Computed values

| formula | symmetry | case | theory | remark | surface formation energy [J/m^2] |
|---|---|---|---|---|---|
| tetragonal Y5CuGa4 | P4/mmm, No. 123 | (1 0 1) surface, 6.8-Å-thick slab | HSE06 | doubtful: it includes the strain energy of another functional's geometry | 1.3 |
| monoclinic SrYCuS3 | P2_1/m, No. 11 | (0 1 0) surface, 5.8-Å-thick slab | SevenNet-l3i5 (machine-learned potential) | - | 0.8 |